At the HSE06 level, the (110) surface of Hf5Ru4Co in P4/mmm (4.5 Å film) shows a DOS near EF (about ±0.2 eV) of 0.451 states/eV per atom.
According to r2SCAN, monoclinic CaSrPb2Te4 in P2/m has a calculated bandgap of 1.9 eV.
At the HSE06 level, cubic BiMg6SbN in F-43m shows a calculated bandgap of 0.0 eV.
According to HISS, the (100) facet of tetragonal MnCuSrGe2 in I-4m2 (slab thickness = 6.3 Å) has a total magnetic moment per atom of 0.8 μB per atom.